{"formula": "Sr₂ScTaO₆", "sg": "No. 123", "xc": "GGA-PBE", "remark": "doubtful", "mean electron mass [m_e]": 0.45}
{"formula": "In6TeSe2S3", "sg": "Cm", "case": "-3.6% uniaxial strain along [100], other dimensions held", "xc": "LDA", "mean electron mass [m_e]": 0.08}